DFT results

Calculations on the reaction Ru(tmm)(CO)3 → RuC7H6O3* (in which the surface's O-H bond parts; Ru(tmm)(CO)3 = tricarbonyl(trimethylenemethane)ruthenium) at a full inhibitor layer of (dimethylamino)trimethylsilane (bound by SiMe3(NMe2) + H* → SiC3H9* + C2H7N; 3.1 per nm²) on OH-terminated monoclinic HfO$_{2}$($\bar{1}$11) (2.3 terminal and 2.3 bridging OH nm⁻²) (1.31 nm² cell, gas at 10 Pa) with transition-state theory on rev-vdW-DF2//r2SCAN+rVV10 (remark: not checked against measurements; a higher saddle may lie on the way; other bonds change too; with estimated vibrations) yield a decadic logarithm of the reverse reaction rate constant, k in s⁻¹, at 250 °C of 10.6.